Crystal & Case & Method & Remark & ¹⁷O quadrupolar coupling constant C_Q [MHz] & Quadrupolar asymmetry \\
\hline
a-InGaZnO$_4$ cooled at a rate of 3 × 10¹² K/s & O atom (of a hydroxyl; neighbours Ga at 1.85 Å (which has 4 O), Ga at 2.14 Å (5 O); H at 0.992 Å; 0.99 Å from the defect) at interstitial H (charge +1; as a hydroxyl; nearest metals Ga at 2.3 Å, Ga at 2.6 Å, In at 2.8 Å, In at 3.1 Å and In at 3.1 Å) & DFT-r2SCAN & such values missed their lab check; a learned potential made the glass; the sign means little, as η is near 1 & 5.59 & 0.81 \\